Calculated properties

## Cu(acac)2 adsorbed on Al-terminated θ-CuAl2(001) precovered with 1.1 acac per nm², 1.83 nm² cell, acac: acetylacetonate
rev-vdW-DF2 results
remark: it may split as it lands
sum of net atomic Bader charges over the adsorbate: -3.67 e
ΔWF on adsorption: -0.37 eV
top harmonic vibrational frequency of the adsorbed species: 3091 cm^-1

## amorphous Si3N4 with 4.3 NH2 and 4.3 NH per 100 Å² of surface, reaction N-H* + ZrCp(NMe2)3 → N-Zr(C5H5)(NMe2)2* + HNMe2 (ZrCp(NMe2)3 = (cyclopentadienyl)tris(dimethylamido)zirconium), A = 1.16 nm² per cell
r2SCAN+rVV10 results
remark: not checked against measurements; its edge-sharing tetrahedra may be unusually reactive; one patch of a glass that a learned potential made; the slab has a lower form
reaction energy with the products still adsorbed, referenced to the separated reactants: -1.10 eV
ΔE_rxn (separated reactants → separated products): -0.82 eV
desorption energy E_des of the gas-phase product: 0.28 eV

## reaction IrCp(CO)2(g) + 5/6 O3(g) → Ir(s) + 5/6 CpH(g) + 17/6 CO(g) + 5/6 O2(g)
r2SCAN+rVV10//rev-vdW-DF2 results
remark: this method missed its lab check, putting depositions too far uphill
E_elec(products) − E_elec(reactants): -0.86 eV
reaction free energy at 200 °C with each gas at 1 bar: -2.91 eV
reaction free energy at 300 °C with each gas at 1 bar: -3.31 eV
reaction free energy at 400 °C with each gas at 1 bar: -3.69 eV

## NF3 on unpassivated NiAl(110), coverage 1.08 per nm², reacted: split into N (on Al and Ni) and 3 × F (on Al), 3 F-N bonds opened
r2SCAN+rVV10 results
remark: this method missed its lab check; other products may be lower
reactive adsorption energy from the gas (negative if exothermic): -10.69 eV

## a shorted capacitor of polar (Pca21) HfO2 (111) between V-ended VN(111) electrodes, 6 cation planes thick, rock-salt VN strained to fit the film, abrupt single-domain model, polarization counted from cubic fluorite
r2SCAN+rVV10 results
remark: not checked against measurements
principal strain ε_min of the electrode constrained to the film lattice (negative if compressive): -7.3 %
maximum principal strain of the electrode matched to the film (tensile positive): -4.9 %

## V_O in amorphous Ga-Zn-O (Ga:Zn = 5:1 at. ratio), sample #1 (174 atoms), Fermi level at the CBM, relative to ½O2
HSE06 results
remark: a learned potential made the glass; not checked against measurements
formation energy E^f[X^q] of the lowest-energy site, q = 0: 2.75 eV

## gaseous TiCl
PBE0-D3(BJ) results
d(Ti-Cl), centre to ligand: 2.249 Å
intrinsic atomic orbital charge on the central Ti: 0.55 e
net atomic charge of the central titanium atom by Bader partitioning: 0.72 e

## InBr3 on hydroxylated α-cristobalite SiO2(101) with 4.9 Q3 silanols per nm², associative (non-dissociative) adsorption at 0.61 nm⁻²
HSE06-D3//r2SCAN+rVV10 results
remark: the same calculation in r2SCAN+rVV10 missed its lab check; counts from the monomer, though the vapour can be largely dimers
adsorption energy E_ads (negative = exothermic): -1.33 eV

## SiClI3 adsorbed on the (111) facet of CoSi2 with Si as the terminating layer
optB88-vdW//rev-vdW-DF2 results
remark: the same calculation in rev-vdW-DF2 missed its lab check on binding energies
free energy of adsorption with harmonic vibrational contributions at 200 °C and 10 Pa: 0.54 eV
free energy of adsorption with harmonic vibrational contributions at 300 °C and 10 Pa: 0.81 eV
free energy of adsorption with harmonic vibrational contributions at 400 °C and 10 Pa: 1.07 eV

## clean Cu(111) surface, reaction Ru(tmm)(CO)3 → Ru(tmm)(CO)2* + CO* (Ru(tmm)(CO)3 = tricarbonyl(trimethylenemethane)ruthenium) at a full inhibitor layer of acetylacetone (enol) (bound by Hacac → C5H7O2* + ½ H2; 2.7 per nm²), surface cell area 1.48 nm², p = 10 Pa
transition-state theory on optB88-vdW//r2SCAN+rVV10 results
remark: not checked against measurements; from a constrained structure, not a true saddle; the inhibitors move aside, over an unknown barrier; the top may be a constrained point on the way into the layer; with estimated vibrations
k_B T² d ln k/dT for the reaction from the adsorbed state at 250 °C: 0.94 eV
decadic logarithm of the rate coefficient in s⁻¹ for reaction out of the adsorbed state at 250 °C: 3.0
log10 of the rate constant of the reverse reaction in s⁻¹ at 250 °C: 2.8
log10 of the gross forward rate per site in s⁻¹ at 250 °C, not corrected for the reverse reaction: -6.7

## B impurity in a Σ7 [-111](321) symmetric tilt boundary of BCC Mo, interstitial site, solute coverage 2.69 atoms/nm²
r2SCAN + Landauer transport results
remark: this method missed its lab check on pure metals' clean boundaries; the solute changed the boundary's structure; may not be converged
excess specific resistance relative to the clean boundary: 0.081 fΩ m²
ASR (area-specific resistance): 0.848 fΩ m²
mean electron reflection probability: 50.2 %
Landauer conductance per unit cross-sectional area: 0.5923 ×10¹⁵ S/m²

## α-PbO2-type TiO2 with 2 Ga for Ti and 1 O vacancy in 8 formula units, lowest arrangement found, stress-free
LDA results
remark: the same calculation in r2SCAN+rVV10 missed its lab check; these methods wrongly put other TiO2 phases below rutile; the α-PbO2-type cell's phonons weren't tested
ΔE vs. rutile: -1.3 meV per formula unit